We ran PET-OMat-S (machine-learned potential) on Ge$_2$HfNbSi$_2$ in C2 (-1% strain applied along the [010] axis) and found that its E$_{strain}$ is 1.045 meV per atom and its uniaxial stress (+ tensile, − compressive) is -2.087 GPa.

We ran PET-OMat-S+D3(BJ) (machine-learned potential) on a 2D form of Al$_2$SeTe (in-plane ε$_{xx}$ = ε$_{yy}$ = -1%) and found that its E$_{strain}$ is 1.730 meV per atom and its mean in-plane 2D stress (positive = tensile) is -0.854 N/m.

We ran MACE-MPA-0 (machine-learned potential) on MgHgSe2 in R3m (+1.6% biaxial strain in the (0001) plane) and found that its E$_{strain}$ is 3.630 meV per atom and its average in-plane normal stress (+ tensile, − compressive) is 1.231 GPa.

We ran PET-OMAD-S+D3(BJ) (machine-learned potential) on GaInSe$_2$ in P$\bar{3}$m1 (ε$_{biax}$ = +2.4% in the (0001) plane) and found that its E$_{strain}$ is 8.131 meV per atom and its average in-plane normal stress (+ tensile, − compressive) is 2.084 GPa.